Crystal  System  Theory  Remark  ΔE_elec of reaction [eV]  ΔG_rxn (200 °C, each gas at 1 bar) [eV]  ΔG_rxn (300 °C, each gas at 1 bar) [eV]  ΔG_rxn (400 °C, each gas at 1 bar) [eV]
reaction Rh(acac)(CO)2(g) + 3 (CH3)2NNH2(g) → Rh(s) + 3 CH3NCH2(g) + 3 HCN(g) + 4 CO(g) + 13/2 H2(g)  acac: acetylacetonate  optB88-vdW//rev-vdW-DF2  this method missed its lab check, putting depositions too far uphill  9.48  -1.10  -2.89  -4.68
reaction Ru(CH2CHCHCH2)(CO)3(g) + 9/16 chd(g) → Ru(s) + 15/16 C6H6(g) + 13/16 CH2CHCHCH2(g) + 3/2 CO2(g)  chd: 1,3-cyclohexadiene  rev-vdW-DF2  this method missed its lab check, putting depositions too far uphill  -1.12  -2.08  -2.27  -2.46